Ni_2 on Si(111) terminated with 1 ML CH$_3$, counted as one CH$_3$ per top Si atom (most favorable adsorption geometry found, cluster unreacted with the surface) was studied in HSE06+D3(BJ)//r2SCAN+rVV10 (remark: the same calculation in r2SCAN+rVV10 missed its lab check; an atom lies within the surface; may include a change of the surface itself; the lowest form lies wholly beneath the top layer; a much lower form may have been missed; the flat form isn't level), where its binding energy per atom against isolated adatoms (positive if bound) equals 0.04 eV, its energy to detach one atom as an isolated adatom equals 0.08 eV and its binding energy per atom against free atoms (positive if bound) equals 3.24 eV.
Within PBEsol, a 5-atom Ag cluster on the β-Si$_3$N$_4$(10$\bar{1}$0) surface terminated by 4.5 NH$_2$ and 4.5 NH per nm² (most favorable adsorption geometry found, cluster unreacted with the surface) (remark: the same calculation in r2SCAN+rVV10 missed its lab check) is found to have a binding energy per atom against isolated adatoms (positive if bound) of 1.29 eV, an energy to detach one atom as an isolated adatom of 0.99 eV, an energy per atom relative to the bulk metal of 1.25 eV, a binding energy per atom against free atoms (positive if bound) of 1.84 eV and an energy to split into adsorbed clusters of 3 and 2 atoms of 0.53 eV.